crystal & case & functional & remark & n-type Schottky barrier shift at the top interface with respect to the stoichiometric case [eV] \\
\hline
a shorted capacitor of wurtzite Al0.67Sc0.33N (0001) between Mo(110) electrodes & 8 cation planes thick, ordered alloy with zigzag chains of the rarer cation, bcc Mo strained to fit the film, abrupt single-domain model, with 1/3 H added for each outermost cation at its top interface, polarized away from the top interface & LDA on r2SCAN+rVV10 geometries & not checked against measurements & 0.02 \\
short-circuited TaN(111)/Hf$_{0.5}$Zr$_{0.5}$O$_{2}$(001)/TaN(111) capacitor with a polar Pca2_1 film and Ta-terminated electrodes & cation-ordered alloy, 8 cation planes thick, rocksalt TaN coherently strained to the film, sharp interfaces, no domain walls, P with respect to cubic fluorite, oxygen excess of 1/2 per outermost cation at the upper interface, P away from that interface & RPBE on r2SCAN+rVV10 geometries & not checked against measurements; an electrode reconstructed; an electrode reconstructed in the reference capacitor & -0.29 \\